compound & space group & functional & mean bond length between the Pd site and its 3 nearest neighbours [Å] \\
\hline
Ta$_{3}$PdSi$_{4}$ & Pm, no. 6 & PBEsol & 2.385 \\